Calculated properties

[vdW-DF3-opt1] nevskite (BiSe), +1.5% uniaxial deformation along [1-100]: energy relative to the unstrained cell = 0.783 meV/atom, uniaxial stress, positive in tension = 0.741 GPa